First-principles data

Within r2SCAN, a neutral Mn vacancy in MnRuAs2 [Pmc21] is found to have a M_tot(with vacancy) − M_tot(pristine) of -1.66 μ_B.
A neutral Pb vacancy (V_{Pb}) in cubic lead titanate was studied in r2SCAN, where its M_tot(with vacancy) − M_tot(pristine) equals 0.73 μ_B.
A neutral O vacancy in Pr2W2O9 [P21/c] was studied in HSE06 (remark: 4f moments left out), where its M_tot(with vacancy) − M_tot(pristine) equals 0.00 μ_B.
Within r²SCAN+rVV10, a neutral Sn vacancy (V_{Sn}) in BaPt2SnBi [P2_1/m, #11] is found to have a M_tot(with vacancy) − M_tot(pristine) of 0.00 μ_B.
Within r2SCAN, a neutral Al vacancy in Nb2AlC MAX phase [P63/mmc] is found to have a M_tot(with vacancy) − M_tot(pristine) of 0.00 μ_B.
A neutral O vacancy (V_{O}) in LiNi9O10 [P-1, #2] was studied in r2SCAN, where its M_tot(with vacancy) − M_tot(pristine) equals 2.09 μ_B.
Within r2SCAN, a neutral O vacancy in Cd2Ru2O7 [Fd-3m] is found to have a M_tot(with vacancy) − M_tot(pristine) of 0.00 μ_B.
Within r2SCAN, a neutral Cu vacancy (V_{Cu}) in Er4CuS3 [Pm-3m, #221] (remark: 4f moments left out) is found to have a M_tot(with vacancy) − M_tot(pristine) of 0.00 μ_B.
A neutral N vacancy in Zr3Al3N [Fd-3m] was studied in r2SCAN, where its M_tot(with vacancy) − M_tot(pristine) equals 0.00 μ_B.
A neutral Sc vacancy (V_{Sc}) in Sc6TcPd5 [Cmmm, #65] was studied in r2SCAN, where its M_tot(with vacancy) − M_tot(pristine) equals 0.00 μ_B.
Within r²SCAN+rVV10, a neutral Al vacancy (V_{Al}) in rhombohedral aluminum carbide is found to have a M_tot(with vacancy) − M_tot(pristine) of 1.12 μ_B.
A neutral S vacancy (V_{S}) in Sc3SiS2 [Cmcm, #63] was studied in r2SCAN, where its M_tot(with vacancy) − M_tot(pristine) equals 0.00 μ_B.